With MS1, we obtain for Fe4GeSi3Y2 [Amm2, No. 38] a DOS within ~0.2 eV of E_F of 0.802 states/eV per atom.

With SCAN, we obtain for Ge3LaMg4 [P4/mmm, No. 123] a DOS within ~0.2 eV of E_F of 0.320 states/eV per atom.